DFT results

Compound  System  Functional  Remark  Result
rhenium–platinum neutral-atom pair in isolation  state: lowest found, ratio: interaction energy / unscreened nuclear repulsion energy  scalar-relativistic r2SCAN  not checked against measurements; lacks spin-orbit coupling, which matters here  screening function (1.1 Å apart) 0.00242; screening function (1.2 Å apart) 0.00161; screening function (1.3 Å apart) 0.00106; screening function (1.4 Å apart) 0.000681; screening function (1.5 Å apart) 0.000422; screening function (1.6 Å apart) 0.000246
magnesium–scandium neutral-atom pair in isolation  state: lowest found, ratio: interaction energy / unscreened nuclear repulsion energy  scalar-relativistic r2SCAN  not checked against measurements  screening function (0.45 Å apart) 0.101; screening function (0.5 Å apart) 0.0822; screening function (0.6 Å apart) 0.0568; screening function (0.7 Å apart) 0.0418; screening function (0.8 Å apart) 0.0323; screening function (0.9 Å apart) 0.0255
isolated system of two neutral iridium atoms  state: lowest found, ratio: interaction energy / unscreened nuclear repulsion energy  scalar-relativistic r2SCAN  not checked against measurements  screening function (0.45 Å apart) 0.0410; screening function (0.5 Å apart) 0.0318; screening function (0.6 Å apart) 0.0194; screening function (0.7 Å apart) 0.0125; screening function (0.8 Å apart) 0.00818; screening function (0.9 Å apart) 0.00541
cobalt–platinum neutral-atom pair in isolation  state: lowest found, ratio: interaction energy / unscreened nuclear repulsion energy  scalar-relativistic r2SCAN  not checked against measurements; r2SCAN's free Co atom has a configuration that isn't the lowest in CCSD(T); lacks spin-orbit coupling, which matters here  screening function (1 Å apart) 0.00486; screening function (1.1 Å apart) 0.00324; screening function (1.2 Å apart) 0.00214; screening function (1.3 Å apart) 0.00138; screening function (1.4 Å apart) 0.000859; screening function (1.5 Å apart) 0.000498
nitrogen–calcium neutral-atom pair in isolation  state: lowest found, ratio: interaction energy / unscreened nuclear repulsion energy  scalar-relativistic r2SCAN  not checked against measurements  screening function (0.35 Å apart) 0.160; screening function (0.4 Å apart) 0.132; screening function (0.45 Å apart) 0.112; screening function (0.6 Å apart) 0.0654; screening function (0.7 Å apart) 0.0427; screening function (0.8 Å apart) 0.0273
germanium–xenon neutral-atom pair in isolation  state: lowest found, ratio: interaction energy / unscreened nuclear repulsion energy  scalar-relativistic r2SCAN  not checked against measurements  screening function (0.7 Å apart) 0.0235; screening function (0.8 Å apart) 0.0164; screening function (0.9 Å apart) 0.0114; screening function (1 Å apart) 0.00808; screening function (1.1 Å apart) 0.00588; screening function (1.2 Å apart) 0.00436
an isolated pair of neutral C and I atoms  lowest electronic state found, the interaction energy over the bare nuclei's repulsion  scalar-relativistic r2SCAN  not checked against measurements  screening function (1.1 Å apart) 0.00996; screening function (1.2 Å apart) 0.00656; screening function (1.3 Å apart) 0.00404; screening function (1.4 Å apart) 0.00221; screening function (1.5 Å apart) 0.000916; screening function (1.6 Å apart) 1.83e-05
silicon–technetium neutral-atom pair in isolation  state: lowest found, ratio: interaction energy / unscreened nuclear repulsion energy  scalar-relativistic r2SCAN  not checked against measurements; r2SCAN's free Tc atom has a configuration that isn't the lowest in CCSD(T)  screening function (1.5 Å apart) 0.00125; screening function (1.6 Å apart) 0.000509; screening function (1.8 Å apart) -0.000403; screening function (2 Å apart) -0.000832